Compound & Symmetry & Case & Theory & Result \\
\hline
LaNi3Cu2 & P6/mmm & - & r²SCAN & density of states within about 0.4 eV of the Fermi level 0.652 states/eV per atom \\
CoPd intermetallic & R-3m, No. 166 & (0001) slab, film 8.4 angstroms in thickness & PBEsol & work function 5.06 eV \\